Computed values

PBEsol predicts that Ca3GaO (Pm-3m) (remark: the magnetic order is undecided) has a magnetic moment of 0.08 μB per atom.

r²SCAN+rVV10 predicts that BiCo2SbS2 (P21) has a volume of 16.9 Å³ per atom.

r2SCAN predicts that a NdThGeTaO8(001) slab (I-4) (against: SiC) (remark: 4f levels left out) has a semilocal ionisation energy of 7.34 eV and a semilocal electron affinity of 2.61 eV.

r²SCAN+rVV10 predicts that In2SbS2 (P-3m1) has a volume of 28.4 Å³ per atom.

HSE06 gives N2O (Pnma) a calculated band gap of 7.55 eV.

r²SCAN+D4 predicts that β-Al2Te3 has a bulk modulus of 16 GPa.

r2SCAN gives RhPdGa (Pnma) a magnetic moment of 0.00 μB per atom.

HSE06 predicts that Y15AuTi15MoO56 (R-3m) has a calculated band gap of 1.85 eV.